DFT results

According to HSE06, AgYBaTeSe₂ in Cmcm has a calculated band gap E_g of 1.68 eV.